Task: estimate the vdW-DF result for MgOSr₃ (Pm-3m).
Answer: electronic DOS in a window of about ±0.4 eV centered on the Fermi energy 0.683 states/eV per atom and maximum zone-centre vibrational frequency of the computational cell 195.9 cm^-1

Q: What does HSE06 give for As₃Co₂Ni₃Pd (Amm2)?
A: The electronic DOS in a window of about ±0.4 eV centered on the Fermi energy is 0.211 states/eV per atom and the CoNiAs–PdNiAs mixing energy (P-62m endmembers as reference) is -12.33 meV atom⁻¹.

Task: estimate the r2SCAN result for AgInPdPt (Cmm2).
Answer: electronic DOS in a window of about ±0.4 eV centered on the Fermi energy 0.287 states/eV per atom and maximum zone-centre vibrational frequency of the computational cell 186.1 cm^-1

Task: estimate the HSE12s result for Cr3MoRu2 (R-3m).
Answer: electronic DOS in a window of about ±0.4 eV centered on the Fermi energy 0.663 states/eV per atom, Hill-averaged shear modulus GH 127.3 GPa, polycrystalline Young's modulus (Hill) 334.3 GPa, maximum zone-centre vibrational frequency of the computational cell 388.0 cm^-1, Cr₂Ru–Mo₂Ru mixing energy (Fd-3m endmembers as reference) -5.070 meV atom⁻¹ and νH 0.313

Task: estimate the HISS result for NiPt2B3 (C2/m).
Answer: electronic DOS in a window of about ±0.4 eV centered on the Fermi energy 0.137 states/eV per atom and PtB–NiB mixing energy (R-3m endmembers as reference) -21.75 meV atom⁻¹

Task: estimate the optB86b-vdW result for MoTe₆V₂ (C2/m).
Answer: electronic DOS in a window of about ±0.4 eV centered on the Fermi energy 0.547 states/eV per atom

Task: estimate the LAK result for Co₄Ge₄LuY (Cmmm).
Answer: electronic DOS in a window of about ±0.4 eV centered on the Fermi energy 0.477 states/eV per atom

Task: estimate the r2SCAN result for Sn5MgS4Te2 (P3m1) (on the lattice of Cd5MgS4Te2).
Answer: electronic DOS in a window of about ±0.4 eV centered on the Fermi energy 0.342 states/eV per atom

Q: What does optB86b-vdW give for AuCaCu₂Y₂ (I4mm) (at the lattice parameters of CaY₂Pt₂Au)?
A: The electronic DOS in a window of about ±0.4 eV centered on the Fermi energy is 0.659 states/eV per atom.

Q: What does PBEsol give for AlTe (Fm-3m)?
A: The electronic DOS in a window of about ±0.4 eV centered on the Fermi energy is 0.382 states/eV per atom.

Q: What does PBEsol give for Ge₂Ru₂Sr (I4/mmm) (remark: doubtful: it relaxed to a cell whose proportions differ from the given one's by over 8%)?
A: The electronic DOS in a window of about ±0.4 eV centered on the Fermi energy is 0.528 states/eV per atom.

Q: What does PBEsol give for ordered Fe₅Si₀.₅Ge₀.₅ (C2/m)?
A: The electronic DOS in a window of about ±0.4 eV centered on the Fermi energy is 0.863 states/eV per atom, the spin polarisation of the electronic states near the Fermi level is -1.85 %, the Hill-averaged shear modulus GH is 91.00 GPa, the polycrystalline Young's modulus (Hill) is 240.4 GPa, the maximum zone-centre vibrational frequency of the computational cell is 348.2 cm^-1 and the maximum local spin moment is 2.414 μ_B.

Q: What does MS-B86bl give for C₃MoNbTa (P-3m1)?
A: The electronic DOS in a window of about ±0.4 eV centered on the Fermi energy is 0.411 states/eV per atom.

Task: estimate the HSE06 result for ordered Pd₄Te₀.₅S₀.₅ (P-4).
Answer: electronic DOS in a window of about ±0.4 eV centered on the Fermi energy 0.357 states/eV per atom and maximum zone-centre vibrational frequency of the computational cell 265.9 cm^-1

Q: What does HISS give for Co₂RuV (P4/mmm)?
A: The electronic DOS in a window of about ±0.4 eV centered on the Fermi energy is 0.490 states/eV per atom and the maximum zone-centre vibrational frequency of the computational cell is 326.4 cm^-1.

Task: estimate the HSEsol result for Cu₈NiPt₃ (P-3m1).
Answer: electronic DOS in a window of about ±0.4 eV centered on the Fermi energy 0.294 states/eV per atom

Q: What does PBEsol give for C₄Ge₂Pb₅Sn (P1)?
A: The electronic DOS in a window of about ±0.4 eV centered on the Fermi energy is 0.201 states/eV per atom, the maximum zone-centre vibrational frequency of the computational cell is 525.8 cm^-1 and the Pb₃C₂Ge–Sn₃C₂Ge mixing energy (Imm2 endmembers as reference) is 1.765 meV atom⁻¹.

Q: What does PBEsol give for AuCu₂Pt₂ (C2/m)?
A: The electronic DOS in a window of about ±0.4 eV centered on the Fermi energy is 0.673 states/eV per atom, the Hill-averaged shear modulus GH is 49.08 GPa, the polycrystalline Young's modulus (Hill) is 136.7 GPa, the maximum zone-centre vibrational frequency of the computational cell is 200.1 cm^-1, the νH is 0.393 and the longitudinal wave velocity of the polycrystalline aggregate is 4.062 km s⁻¹.

Q: What does PBEsol give for Cu₄Ni (I4/m)?
A: The electronic DOS in a window of about ±0.4 eV centered on the Fermi energy is 0.505 states/eV per atom.

Task: estimate the r2SCAN result for HfV3S3Se5 (Pm).
Answer: electronic DOS in a window of about ±0.4 eV centered on the Fermi energy 0.450 states/eV per atom, spin polarisation of the electronic states near the Fermi level 75.31 % and maximum local spin moment 1.396 μ_B

Q: What does TM give for Al₃HgSc₆Zn₂ (Cmmm) (remark: doubtful: the cell isn't fully relaxed)?
A: The electronic DOS in a window of about ±0.4 eV centered on the Fermi energy is 0.628 states/eV per atom.

Task: estimate the vdW-DF-C09 result for TiRh3 (R-3m).
Answer: electronic DOS in a window of about ±0.4 eV centered on the Fermi energy 0.908 states/eV per atom

Q: What does r2SCAN give for NbNi₃Pt₆Sc₂ (C2/m)?
A: The electronic DOS in a window of about ±0.4 eV centered on the Fermi energy is 0.480 states/eV per atom, the maximum zone-centre vibrational frequency of the computational cell is 276.2 cm^-1 and the ScPt₂Ni–NbPt₂Ni mixing energy (P4/mmm endmembers as reference) is -65.46 meV atom⁻¹.

Task: estimate the PBEsol result for Cd9InSb2 (P-3m1).
Answer: electronic DOS in a window of about ±0.4 eV centered on the Fermi energy 0.343 states/eV per atom

Task: estimate the r2SCAN+SOC result for AlCuSSe (Cm).
Answer: electronic DOS in a window of about ±0.4 eV centered on the Fermi energy 0.098 states/eV per atom

Task: estimate the r2SCAN result for Ca₃O₇Sc₂ (I4/mmm).
Answer: electronic DOS in a window of about ±0.4 eV centered on the Fermi energy 0.837 states/eV per atom

Task: estimate the r2SCAN+SOC result for CoPt₃Si₈ (Cmmm).
Answer: electronic DOS in a window of about ±0.4 eV centered on the Fermi energy 0.156 states/eV per atom

Q: What does WC give for Al₃PtTa₂ (P6₃/mmc)?
A: The electronic DOS in a window of about ±0.4 eV centered on the Fermi energy is 0.386 states/eV per atom.

Q: What does BLYP give for BaPd₂Sn (C2/m)?
A: The electronic DOS in a window of about ±0.4 eV centered on the Fermi energy is 0.614 states/eV per atom.

Q: What does PBEsol give for Al2Ga2N2AsSb (Pmm2)?
A: The electronic DOS in a window of about ±0.4 eV centered on the Fermi energy is 0.177 states/eV per atom and the maximum zone-centre vibrational frequency of the computational cell is 758.8 cm^-1.

Q: What does r2SCAN give for Ba₃GaO₅ (I4/mcm)?
A: The electronic DOS in a window of about ±0.4 eV centered on the Fermi energy is 1.038 states/eV per atom and the maximum zone-centre vibrational frequency of the computational cell is 640.4 cm^-1.

Task: estimate the PBEsol result for AlGa₃Ge₄Pt₄ (P-43m).
Answer: electronic DOS in a window of about ±0.4 eV centered on the Fermi energy 0.349 states/eV per atom, maximum zone-centre vibrational frequency of the computational cell 272.9 cm^-1 and PtGaGe–PtAlGe mixing energy (F-43m endmembers as reference) -0.936 meV atom⁻¹